DFT results

ωB97M-V//r2SCAN+rVV10 predicts that NH3 adsorbed on Si0.5Ge0.5(100)-(2×1), with one Cl on each dimer atom (coverage 0.82 per nm², intact) (remark: not checked against measurements; one random arrangement of the alloy) has an adsorbate binding energy Eb (more negative = stronger binding) of -0.52 eV.
HSE06-D3//r2SCAN+rVV10 predicts that GaMe3 adsorbed on GaN(0001), with OH on three in four of the top Ga atoms and H2O on the rest (coverage 0.95 per nm², intact) (remark: not checked against measurements; the slab has an unscreened polarization field; the surface is metastable, as it has a lower form; a bond of the surface opens) has an adsorbate binding energy Eb (more negative = stronger binding) of -0.87 eV.
RPBE//rev-vdW-DF2 predicts that MoCl5* on Si-terminated tetragonal MoSi2(112) with Mo* preadsorbed at 19.4 nm⁻² (1.24 nm² cell) (remark: the same calculation in rev-vdW-DF2 missed its lab check on clean surfaces; the surface itself rearranges; the layer rearranges into a lower form than its reference; an adsorbed state may be short-lived; it may split as it lands) has an adsorption energy ΔE_ads (exothermic negative) of -6.37 eV.
r2SCAN+rVV10 predicts that benzotriazole adsorbed on bare Si(100), with buckled dimers (p(2×2)) (coverage 0.85 per nm², intact) (remark: this method missed its lab check) has an adsorbate binding energy Eb (more negative = stronger binding) of -2.22 eV.
RPBE-D3//r2SCAN+rVV10 gives AlEt3 adsorbed on fluorinated α-Al2O3(0001), with 15.3 bridging F per nm² (coverage 0.73 per nm², intact) (remark: not checked against measurements; counts from the monomer, though the vapour can be largely dimers) an adsorbate binding energy Eb (more negative = stronger binding) of -0.57 eV.
HSE06-D3//r2SCAN+rVV10 predicts that AlMe3 adsorbed on Ge(100)-(2×1), with one SH and one H on each dimer, and every SH on the same side of the row (coverage 0.78 per nm², intact) (remark: not checked against measurements; counts from the monomer, though the vapour can be largely dimers; at best metastable, as a reacted form is lower in r2SCAN+rVV10) has an adsorbate binding energy Eb (more negative = stronger binding) of -0.87 eV.
ωB97M-V//r2SCAN+rVV10 gives GaMe3 adsorbed on amorphous SiO2 with 4.1 OH per nm² (coverage 0.69 per nm², intact) (remark: the same calculation in r2SCAN+rVV10 missed its lab check; one small patch, and a learned potential made the glass; the surface is metastable, as it has a lower form) an adsorbate binding energy Eb (more negative = stronger binding) of -0.80 eV.
HSE06-D3//r2SCAN+rVV10 gives SiMe3(NMe2) adsorbed on chlorinated rutile TiO2(110), with 2.6 terminal Cl and 2.6 bridging Cl per nm² (coverage 0.87 per nm², intact) (remark: not checked against measurements; the program warned about an electronic state; the gap nearly closes, so it's sensitive to the cell and method; depends on the slab's thickness) an adsorbate binding energy Eb (more negative = stronger binding) of -0.95 eV.
r2SCAN+rVV10//rev-vdW-DF2 gives O2 adsorbed on Ru(0001) with an O precoverage of 5.9 nm⁻² (1.02 nm² cell) (remark: the same calculation in rev-vdW-DF2 missed its lab check on clean surfaces) an adsorption energy ΔE_ads (exothermic negative) of -1.92 eV.
rev-vdW-DF2//r2SCAN+rVV10 predicts that adsorption system of F2 on hydroxylated HfO2(-111) (monoclinic phase), 2.3 terminal and 2.3 bridging OH nm^-2 (coverage 0.76 per nm², intact) (remark: not checked against measurements; at best metastable, as a reacted form is lower in r2SCAN+rVV10) has an adsorbate binding energy Eb (more negative = stronger binding) of -0.25 eV.
rev-vdW-DF2 gives surface-bound AlH(CH3)F on aluminum-terminated RuAl(100) (remark: this method missed its lab check) an adsorption energy ΔE_ads (exothermic negative) of -2.35 eV and a formation energy relative to Al(s), CH4(g), HF(g) and H2(g) of -2.63 eV.
rev-vdW-DF2 gives O3 adsorbed on Ir(111) with an O precoverage of 9.7 nm⁻² (1.03 nm² cell) (remark: this method missed its lab check on clean surfaces; the layer rearranges into a higher form than its reference, and a lower one may exist; it may split as it lands; the search may have missed a lower arrangement of the layer) an adsorption energy ΔE_ads (exothermic negative) of -1.59 eV.
rev-vdW-DF2 gives Al(acac)(CH3)2(ads) on Mo(110) (acac: acetylacetonate) (remark: this method missed its lab check; some starts fell apart, so it may be short-lived) an adsorption energy ΔE_ads (exothermic negative) of -2.98 eV and a formation energy relative to Al(s), CH4(g), H2O(g) and H2(g) of 1.69 eV.
RPBE//rev-vdW-DF2 predicts that CH3CN(ads) on Cu(111) (remark: the same calculation in rev-vdW-DF2 missed its lab check) has an adsorption energy ΔE_ads (exothermic negative) of 0.08 eV and a reaction energy to form it from the gases CH4, NH3 and H2 of 3.57 eV.
rev-vdW-DF2//r2SCAN+rVV10 gives HfCl4 adsorbed on β-Si3N4(0001) with 6.0 Si-H and 6.0 NH per nm² (coverage 0.67 per nm², intact) (remark: not checked against measurements) an adsorbate binding energy Eb (more negative = stronger binding) of -0.57 eV.
optB88-vdW//rev-vdW-DF2 predicts that CH3CHCH2 on Co/Si-terminated CoSi2(110) (remark: the same calculation in rev-vdW-DF2 missed its lab check) has an adsorption energy ΔE_ads (exothermic negative) of -1.45 eV and a formation energy w.r.t. CH4(g) + H2(g) of 1.35 eV.
RPBE-D3//r2SCAN+rVV10 predicts that ZrCl4 adsorbed on hydroxylated rutile SnO2(110), with 4.7 terminal OH and 4.7 bridging OH per nm² (coverage 0.78 per nm², intact) (remark: not checked against measurements; depends on the slab's thickness) has an adsorbate binding energy Eb (more negative = stronger binding) of -1.25 eV.
rev-vdW-DF2 gives CH3NCH2 adsorbed on Si-terminated C49-TiSi2(021) (axes a < c < b) (remark: this method missed its lab check) an adsorption energy ΔE_ads (exothermic negative) of -1.69 eV and a reaction energy to form it from the gases CH4, NH3 and H2 of 1.41 eV.